{"formula": "V2Si2O7", "sg": "C2/m", "case": "point defect B_{Si}, 1 in 6", "xc": "r2SCAN+D3(BJ)", "total spin moment m_s of the cell [μ_B]": 11, "largest local spin magnetic moment μ_spin [μ_B]": 1.593}
{"formula": "AlGaSc2N4", "sg": "Pm", "case": "point defect Cd_{Ga}, 1 in 4", "xc": "DFT (r2SCAN)", "total spin moment m_s of the cell [μ_B]": 1, "largest local spin magnetic moment μ_spin [μ_B]": 0.460}
{"formula": "PtNaRbF6", "sg": "P312", "case": "neutral point defect Na_{i}, 27-atom cell", "xc": "DFT (PBEsol)", "total spin moment m_s of the cell [μ_B]": 1, "largest local spin magnetic moment μ_spin [μ_B]": 0.204}
{"formula": "MoFeRh14", "sg": "P4/mmm", "case": "neutral Fe-on-Rh antisite (site 4 of 5), 32-atom cell", "xc": "optPBE-vdW", "remark": "doubtful", "total spin moment m_s of the cell [μ_B]": 8.117}
{"formula": "TiCaF5", "sg": "C2/c", "case": "point defect Pb_{Ti}, 25% Pb", "xc": "DFT (r2SCAN)", "total spin moment m_s of the cell [μ_B]": 2, "largest local spin magnetic moment μ_spin [μ_B]": 0.664}
{"formula": "nickel germanate", "sg": "I41/amd", "case": "point defect Bi_{Ge}, 1 in 4", "xc": "DFT (r2SCAN)", "remark": "doubtful: the moment doesn't fit the electron count, so bands are partly filled on this k-mesh", "total spin moment m_s of the cell [μ_B]": 15.12, "largest local spin magnetic moment μ_spin [μ_B]": 1.633}
{"formula": "Sr4GeTeI2", "sg": "P2/m", "case": "neutral point defect Ge_{I} (site 1 of 2), 32-atom cell", "xc": "DFT (PBEsol)", "remark": "doubtful: the moment doesn't fit the electron count, so bands are partly filled on this k-mesh", "total spin moment m_s of the cell [μ_B]": 1.946, "largest local spin magnetic moment μ_spin [μ_B]": 0.491}
{"formula": "Ga4BAs5", "sg": "R3m", "case": "neutral point defect V_{As} (site 3 of 5), 70-atom cell", "xc": "DFT (r2SCAN)", "remark": "doubtful: the moment doesn't fit the electron count, so bands are partly filled on this k-mesh", "total spin moment m_s of the cell [μ_B]": 0.778, "largest local spin magnetic moment μ_spin [μ_B]": 0.169}
{"formula": "chalcopyrite AGSe", "case": "point defect Te_{Ga}, 25% Te", "xc": "TASK", "total spin moment m_s of the cell [μ_B]": 1, "largest local spin magnetic moment μ_spin [μ_B]": 0.255}
{"formula": "CrAsTe", "sg": "P213", "case": "neutral point defect Te_{As}, 24-atom cell", "xc": "MGGAC", "total spin moment m_s of the cell [μ_B]": 24.99, "largest local spin magnetic moment μ_spin [μ_B]": 3.315}
{"formula": "FeRuCrGe", "sg": "R3m", "case": "point defect Si_{Ge}, 1 in 8", "xc": "optPBE-vdW", "total spin moment m_s of the cell [μ_B]": 0.001, "largest local spin magnetic moment μ_spin [μ_B]": 2.074}
{"formula": "LiCl2", "sg": "P-1", "case": "neutral point defect V_{Cl} (1-fold site), 24-atom cell", "xc": "DFT (r2SCAN)", "total spin moment m_s of the cell [μ_B]": 1, "largest local spin magnetic moment μ_spin [μ_B]": 0.302}
{"formula": "NiCN2", "sg": "Cmcm", "case": "neutral Ni vacancy, 32-atom cell", "xc": "BEEF-vdW", "remark": "doubtful", "total spin moment m_s of the cell [μ_B]": 0.323, "largest local spin magnetic moment μ_spin [μ_B]": 1.102}
{"formula": "titanium(IV) sulfide", "sg": "I41/amd", "case": "point defect Sr_{Ti}, 1 in 8", "xc": "AM05", "remark": "doubtful", "total spin moment m_s of the cell [μ_B]": 0.002}
{"formula": "Sc2Zn3O6", "sg": "R3m", "case": "neutral Zn vacancy (site 3 of 3), 44-atom cell", "xc": "optB88-vdW", "total spin moment m_s of the cell [μ_B]": 1.995, "largest local spin magnetic moment μ_spin [μ_B]": 0.300}
{"formula": "VTa2O6", "sg": "P42/mnm", "case": "point defect C_{O} (site 1 of 2), 1 in 24", "xc": "DFT (PBEsol)", "remark": "not the ground state", "total spin moment m_s of the cell [μ_B]": 10, "largest local spin magnetic moment μ_spin [μ_B]": 1.901}